Simulation summary

RPBE at r2SCAN's lattice run on wurtzite GaN (space group P63mc), B–Zn defect pair (B(Ga)–Zn(Ga)), q = -1, point group C1 finished: bond length B-N (the shortest at the defect) = 1.600 Å